Simulation summary

PBE predicts that the (100) surface of Ta3Ga2 (space group P4/mbm) (6.9 Å film) has a work function of 4.31 eV.
rev-vdW-DF2 predicts that an ultrathin sheet of Ga$_2$Se$_2$Te (space group #166) (3-layer stack) has a work function of 5.46 eV.